[HISS] O vacancy with added 2 H near the interface of SiO2 on the polar faces of 4H-SiC (model 3), 0.8 Å into the a-SiO₂ from interface 1, (0001) Si face of 4H-SiC in contact with SiO₂ (remark: one site in one model; one charge is only metastable; the same calculation in HSE06 missed its lab check): E(0/-1) − EV in terms of the 4H-SiC valence band edge = 3.95 eV